Simulation summary

Crystal	Case	Functional	Remark	Infrared intensity I⊥ (per cell, field perpendicular to the surface plane) [km/mol]
α-cristobalite SiO2(101) at a coverage of 4.9 NH2 nm⁻²	band of the N-H stretch of NH2 bonded to Hf and Si (the higher in wavenumber of 2 such; one mode per cell) at the reacting site after the step N-H* + HfCl4 → N-HfCl3* + HCl, computational cell 1.6 nm² in area	GGA-PBEsol	not checked against measurements; one of several forms of this termination; the product may have lower forms	11